Calculated properties

IrBi3 in Pnma | r2SCAN+D4 | highest ρλ among the transport axes: 39.1 10⁻¹⁶ Ω m² | ratio of the highest to the intermediate plasma energy ħω_p: 1.41